According to DFT-HSE06, the Cu_Ga defect in melt-quenched amorphous InGaZnO4 (remark: this method failed its lab check; a learned potential made the glass; often metastable) has a standard deviation over sites of the transition level above valence band (-1/-2) of 0.23 eV. According to DFT-HSE06, the Ag interstitial (Ag_{i}) in melt-quenched amorphous O66.67Hf16.67Si16.67 (remark: this method failed its lab check; a learned potential made the glass) has a standard deviation over sites of the transition level above valence band (+1/0) of 0.35 eV, a standard deviation over sites of the transition level above valence band (0/-1) of 0.56 eV and a standard deviation over sites of the transition level above valence band (+1/-1) of 0.45 eV. At the DFT-HSE06 level, the Co interstitial (Co_{i}) in melt-quenched amorphous O60La40 (remark: this method failed its lab check; a learned potential made the glass) shows a standard deviation over sites of the transition level above valence band (+4/+3) of 0.25 eV.